Computed values

orthorhombic AlWO4 (space group Cmmm) by r2SCAN+U -> shear elastic modulus 153 GPa, tensile modulus 382 GPa
beta-SnS (space group Cmcm) by HSE06 with spin-orbit coupling -> offset of the lowest direct bandgap above the fundamental bandgap (HSE06 hybrid functional with spin–orbit interaction) 0.36 eV, SOC-induced band gap narrowing (HSE06) 0.02 eV
rhombohedral BaCa2WO6 (space group R3) by r2SCAN+U -> calculated E_g 3.82 eV
tetragonal La5Mg (space group P4/mmm) by GGA-PBEsol -> shear elastic modulus 18 GPa, tensile modulus 44 GPa
chalcopyrite CuAlS2 (space group I-42d), (101) surface by r²SCAN -> E_surf 0.63 J/m2
monoclinic Ba2Sr3Ge2N6 (space group C2/c) by HSE -> atomic volume 18.5 Å^3/atom
monoclinic MnV2O6 (space group C2/m), temperature: 300 by r2SCAN+U -> 4-phonon to total scattering rate ratio τ_4ph⁻¹/τ_tot⁻¹ for heat-carrying modes (phonon BTE, r2SCAN+U, 300 K) 14.9 %, phonon mean free path at 50% cumulative lattice thermal conductivity at 300 K (BTE, r2SCAN+U) 3.9 nm
spinel ZnGa2O4, element: Ga by GGA-PBEsol -> mean ⁷¹Ga shielding constant σ_iso 1608 ppm, spread of ⁷¹Ga shielding across sites 0 ppm
tetragonal NiPt7Si4 (space group P-42m) by r2SCAN, harmonic -> softest optical mode frequency at the Γ point (r2SCAN, negative for an unstable mode) 85 cm^-1, r2SCAN wavenumber of the highest optical mode at Γ excluding the non-analytical term 438 cm^-1, lowest r2SCAN phonon frequency at zone-boundary points q = G/2 (negative if imaginary) 54 cm^-1, most negative vibrational frequency with the r2SCAN meta-GGA (0 if all frequencies are real) 0 cm^-1, r²SCAN maximum phonon frequency ω_max 438 cm^-1, average phonon frequency (r2SCAN) 197 cm^-1
triclinic PbBi6O12 (space group P-1) by r²SCAN -> enthalpy of formation -1.12 eV atom⁻¹
tetragonal Sc3HfRh4SbTe3 (space group P-42m) by r2SCAN+rVV10 -> atomic volume 20.4 Å^3/atom
GaAl4 (space group I4/mmm) by r²SCAN -> root mean square Fermi velocity 15.10 10⁵ m/s, ħω_p,a 11.54 eV, plasma energy along the b direction 11.54 eV, plasma frequency for light polarized along c 11.40 eV
tetragonal Li6SnGe (space group P4/mmm) by r²SCAN -> ρ_ph(300 K) along the best-conducting direction (r2SCAN) 15.80 μΩ-cm, maximum-to-minimum directional resistivity ratio from the r²SCAN functional 1.34, phonon-limited resistivity at 77 K from the Ziman formula (r2SCAN) 2.64 μΩ-cm, phonon-limited (1/ρ)(dρ/dT) at T = 300 K from r2SCAN 0.382 % per K, Drude mean free time of electrons at 300 K from the r2SCAN functional 9.5 fs, unscreened plasma frequency ω_p from the r²SCAN functional 5.47 eV
hexagonal WRe3 (space group P63/mmc) by r²SCAN -> shear elastic modulus 100 GPa
monoclinic MgHgAs8 (space group P21), temperature: 600, bands: hse06, carriers: electrons, doping: 19 by AMSET without the carriers' screening of phonons (r2SCAN's bands fitted to HSE06's, with spin-orbit coupling) -> thermoelectric power from AMSET for 10¹⁹ electrons/cm³ at 600 K -274 μV K⁻¹, peak n-type thermoelectric power factor S²σ at 600 K from AMSET 14.9 μW/(cm K²), peak n-type thermoelectric power factor S²σ at 600 K along the most favorable axis, from AMSET 22.4 μW/(cm K²), AMSET n-type PF_best/PF_worst at 600 K and the optimal doping for the best axis 2.9, maximum figure of merit zT under electron doping at 600 K using an assumed lattice thermal conductivity 0.60
TiRuIrAl (space group F-43m), (331) surface by r²SCAN (remark: may be polar) -> E_surf 3.08 J/m2